First-principles data

When the point defect Ni_i^{0} in triclinic NiMg11Sr (P-1) (26-atom supercell, elemental reference states) is calculated with vdW-DF2, the formation energy E_f is -0.28 eV. We ran HSE12s on monoclinic PdPtTeSe3(010) surface (Pc) (18.0 Å slab) and found that its average DOS within approximately ±0.2 eV of the Fermi level is 0.254 states/eV per atom. We ran DFT (PBEsol) on hexagonal Ga2PtRhTi2 (P-6m2) and found that its average DOS within approximately ±0.4 eV of the Fermi level is 0.604 states/eV per atom. We ran optB88-vdW on tetragonal Hg2CdS3(100) surface (I-4m2) (6.2 Å slab) (remark: doubtful: it includes the strain energy of another functional's geometry) and found that its surface energy is 0.46 J/m². We ran HISS on tetragonal Zr3HfCN3(110) surface (P4mm) (6.9 Å slab) and found that its work function is 2.23 eV. When orthorhombic ordered CdSe0.25Te0.75 (Amm2) is calculated with hybrid DFT (HSE06), the calculated energy band gap is 1.22 eV. We ran DFT (r2SCAN) on the point defect Pd_Al^{0} in tetragonal AlPdMg5 (P4/mmm) (calculated in a cell of 56 atoms) and found that its average DOS within approximately ±0.4 eV of the Fermi level is 0.344 states/eV per atom. We ran r2SCAN+rVV10 on triclinic VMnMgP2O8F2 (P-1) and found that its maximum site-projected spin moment is 3.774 Bohr magnetons. When the point defect Sb_Pd^{0} (12-fold site) in trigonal Pd6Sb2P (P31m) (calculated in a cell of 27 atoms) is calculated with DFT (r2SCAN), the mean radial shift ⟨Δr⟩ of the defect's first neighbours (negative if inward) is 0.040 Å and the maximum atomic displacement in the host lattice is 1.780 Å. When a neutral P vacancy (site 3 of 3) in In5N2P3 (Cm) (30-atom cell, from the pure elements) is calculated with PET-OMat-S (machine-learned potential), the formation energy E_f is 1.44 eV. We ran DFT (LDA) on monoclinic Al3PAs2(100) surface (C2) (11.9 Å slab) and found that its ionisation energy is 5.60 eV. When the point defect V_Zn^{0} (site 3 of 3) in trigonal ordered Mg0.5Zn0.5Se (P3m1) (36-atom supercell, elemental reference states) is calculated with DFT (r2SCAN), the formation energy E_f is 4.10 eV. We ran r2SCAN+SOC on orthorhombic ordered Ta0.75Nb0.25P (Imm2) (remark: doubtful: it includes the strain energy of another functional's geometry) and found that its formation energy per atom is -1.04 eV per atom. When the (101) surface of Nb4AlB (P4/mcc) (7.7 Å film) is calculated with vdW-DF2 (remark: doubtful: it includes the strain energy of another functional's geometry), the surface energy is 2.14 J/m². When tetragonal CoYSi (P4/nmm) is calculated with SG4, the average DOS within approximately ±0.4 eV of the Fermi level is 0.872 states/eV per atom. We ran hybrid DFT (HSE06) on Mg substituting for Cd (site 4 of 4) in Cd2HgTe3 (P3m1) (1 in 12) and found that its calculated widest band gap in the vicinity of the Fermi level is 0.813 eV and its calculated energy gap between occupied and unoccupied states is 0.813 eV. When the point defect Li_i^{0} in rhombohedral BiMgO3 (R-3) (calculated in a cell of 70 atoms) is calculated with hybrid DFT (HSE06), the calculated energy gap between occupied and unoccupied states is 0.000 eV. We ran hybrid DFT (HSE06) on hexagonal Al6RuSi2(10-10) surface (P-62m) (17.5 Å slab) and found that its average DOS within approximately ±0.2 eV of the Fermi level is 0.175 states/eV per atom. We ran DFT (r2SCAN) on the point defect Sc_V in V2Ta Laves phase (Fd-3m) (substitution level 1/16) and found that its a-axis lattice constant is 7.152 Å, its average distance from the dopant site to its 6 nearest neighbors is 2.639 Å and its atomic volume change ΔΩ/Ω_0 is 2.110 %. We ran DFT (PBEsol) on the (010) surface of W4Mo4Cr (Fmmm) (14.0 Å film) and found that its work function is 4.38 eV. We ran optB88-vdW on SnSc2Te4 (F222) and found that its volume per atom is 31.8 Å³ per atom. We ran DFT (r2SCAN) on tetragonal Cu4Ag3 (I4/mmm) and found that its a-axis lattice constant is 2.863 Å, its lattice parameter c is 23.85 Å, its D_calc is 9.816 g/cc, its average nearest-neighbor distance is 2.584 Å and its shortest interatomic distance is 2.461 Å. When a (110)-oriented film of Pt2Hf3Sc (about 8 Å thick, orientation given in the ordered crystal's axes, with titanium in place of the outermost scandium) is calculated with DFT (r2SCAN) (remark: doubtful), the work function is 3.65 eV. When cubic IrZr3 (Pm-3n) is calculated with hybrid DFT (HSE06) (remark: doubtful: it includes the strain energy of another functional's geometry), the formation energy per atom is -0.48 eV per atom.